* Sc3PdZn3Ge2 in P-62m: r2SCAN meta-GGA mean net atomic charge of Sc from Bader analysis 1.56 e, mean net atomic charge of Pd from Bader analysis -1.36 e, mean net atomic charge of Zn from Bader analysis -0.07 e, mean net atomic charge of Ge from Bader analysis -1.55 e
* LaSc2In2 in P4/mbm: r2SCAN meta-GGA unscreened Drude plasma energy 2.87 eV, lowest unscreened intraband plasma energy over electric-field directions 2.07 eV, lowest plasmon frequency 12.14 eV, plasmonic quality factor −ε1/ε2 at 633 nm 0.07, fraction of incident sunlight absorbed by an opaque specimen 45 %, daylight transmission at 10 nm thickness 27 %
* YRuGa4 in Pmma: r2SCAN meta-GGA electric field gradient Vzz at Y 5.80 ×10²¹ V/m², EFG asymmetry parameter η at the Y site 0.77, electric field gradient Vzz at Ru 1.23 ×10²¹ V/m², EFG asymmetry parameter η at the Ru site 0.05, absolute value of the nuclear quadrupole coupling constant of ruthenium 13.7 MHz, highest Ru NQR frequency 4.11 MHz
* Cu6AuGa in P-6m2: r2SCAN meta-GGA 11 component of the elastic stiffness tensor in Voigt notation 229 GPa, 12 component of the elastic stiffness tensor in Voigt notation 131 GPa, 13 component of the elastic stiffness tensor in Voigt notation 106 GPa, 33 component of the elastic stiffness tensor in Voigt notation 251 GPa, 44 component of the elastic stiffness tensor in Voigt notation 39.3 GPa
* Hg3O2(SO4) (basic mercury(II) sulfate) in P3_1: r2SCAN meta-GGA first-neighbor distance r(S–O) 1.48 Å, first-neighbor distance r(Hg–O) 2.07 Å
* CaGa2Te4 in I422: r2SCAN+rVV10 distance to the convex hull 40 meV per atom, cohesive energy 3.40 eV atom⁻¹, density ρ 5.30 g/cm^3, DFT+SOC formation energy -0.778 eV atom⁻¹
* CrPSe3 in Pnma: r2SCAN+rVV10 opposite-spin valence band edge below the VBM 0.35 eV, E_CBM(opposite spin) − E_CBM 0.36 eV
* Th2CoNi in P21/m: r2SCAN meta-GGA interband contribution to ε2 at 3 eV 18, interband contribution to ε2 at 5 eV 9.4